Simulation summary

one Ti atom on free-standing pristine monolayer h-BN, at 6% biaxial tension was studied in HSE06+rVV10 on r2SCAN+rVV10 geometries (remark: the same calculation in r2SCAN+rVV10 missed its lab check), where its E_bind at the most favourable binding site, free-atom reference, positive when bound equals 1.01 eV and its ETS − E_free atom for penetration through the sheet equals 2.06 eV.
Within RPBE-D3(0) on r2SCAN+rVV10 geometries, one Si atom on free-standing monolayer h-BN with a four-atom hole (one N and its three neighbours) whose 6 rim atoms each carry one H (remark: barely checked against measurements) is found to have an E_ads at the preferred site (vs. isolated atom, > 0 if bound) of 0.81 eV and an energy of the deepest site relative to adsorption on the pristine sheet of -0.16 eV.
An interstitial carbon atom paired with a substitutional chlorine atom on the molybdenum site in molybdenum (space group Im-3m) (pair at 2.76 Å in a cell of 108 lattice sites, no bridging host atoms, 5 Mo in the first shell of C) was studied in PBEsol on rescaled r2SCAN geometries (remark: not checked against measurements; the interaction reaches far, so further shells and periodic images may matter), where its Eb (positive if bound) equals 0.158 eV.
Within PBEsol on rescaled r2SCAN geometries, the Si_Cu-C_i pair in copper dialuminide (space group I4/mcm) (theta phase, supercell of 96 atoms when defect-free) (remark: not checked against measurements; the lone Si has another site of nearly the same energy; may not be converged with the k-mesh) is found to have a binding energy Eb in the most energetically favorable arrangement identified (positive values indicate attraction) of 0.003 eV.